Computed values

formula, space group, functional, formation energy [eV/atom]
Li2SnPbBr6, #6, HSE06, -1.25